{"formula": "Si6C5Ge", "sg": "Cm", "xc": "revTPSS", "density of states within about 0.4 eV of the Fermi energy [states/eV per atom]": 0.088}
{"formula": "NiO", "case": "2D sheet", "xc": "DFT (PBEsol)", "density of states within about 0.4 eV of the Fermi energy [states/eV per atom]": 0.886, "spin polarisation near the Fermi level [%]": -41.06, "largest on-site spin moment [Bohr magnetons]": 0.851}
{"formula": "MnGa", "sg": "Pm-3m", "case": "on the lattice of MnNi", "xc": "r2SCAN meta-GGA", "remark": "doubtful", "density of states within about 0.4 eV of the Fermi energy [states/eV per atom]": 0.971}
{"formula": "NbMoS4", "sg": "P-3m1", "case": "+1.6% biaxial strain in the (0001) plane, other dimensions held", "xc": "r²SCAN+D3(BJ)", "remark": "doubtful: the average over energy may be far from the value at the Fermi level itself, and can even change the other way", "density of states within about 0.4 eV of the Fermi energy [states/eV per atom]": 0.348}
{"formula": "CoZnO2", "sg": "P3m1", "xc": "DFT (PBEsol)", "remark": "doubtful", "density of states within about 0.4 eV of the Fermi energy [states/eV per atom]": 0.540, "spin polarisation near the Fermi level [%]": -76.96}
{"formula": "CoNi3Sn8", "sg": "P4/mmm", "xc": "LDA (VWN)", "density of states within about 0.4 eV of the Fermi energy [states/eV per atom]": 0.411}
{"formula": "VSeTe", "sg": "P-6m2", "case": "P-6m2 order with 30% unlike pairs", "xc": "r2SCAN meta-GGA", "density of states within about 0.4 eV of the Fermi energy [states/eV per atom]": 0.403, "spin polarisation near the Fermi level [%]": 3.63, "largest on-site spin moment [Bohr magnetons]": 1.173}
{"formula": "Na3AsTe4", "sg": "P-421c", "xc": "DFT (PBE)", "density of states within about 0.4 eV of the Fermi energy [states/eV per atom]": 0.265}